DFT results

Task: estimate the RPBE against the same mixture result for K4TeI2 (P4122) (compare: mixture).
Answer: ΔE_RPBE vs. competing-phase mixture 44 meV atom⁻¹

Q: What does RPBE against the same mixture give for WB3P5 (P6_3mc, No. 186) (compare: mixture)?
A: The ΔE_RPBE vs. competing-phase mixture is 27 meV atom⁻¹.

Q: What does RPBE against the same mixture give for Cs2CeP2O8 (P-3m1, No. 164) (compare: mixture)?
A: The ΔE_RPBE vs. competing-phase mixture is -44 meV atom⁻¹.

Q: What does RPBE against the same mixture give for Hf2BiCsO6 (Pmc2_1, No. 26) (compare: mixture)?
A: The ΔE_RPBE vs. competing-phase mixture is 43 meV atom⁻¹.